First-principles data

Within RPBE at r2SCAN's lattice, the (Hf_Zr + Si_Zr) complex in monoclinic ZrO2 (charge state 0, C1 symmetry) (remark: the structure may be metastable in r2SCAN) is found to have an average Si–O bond length over 3 bonds to the defect Si of 1.674 angstrom.
The (N_O + Si_La) complex in hexagonal La2O3 (charge state 0, 4-coordinated O site, C1 but close to Cs symmetry) was studied in HSE06 at r2SCAN's lattice, where its average Si–O bond length over 3 bonds to the defect Si equals 1.682 angstrom and its N-Si bond distance at the defect site equals 1.707 angstrom.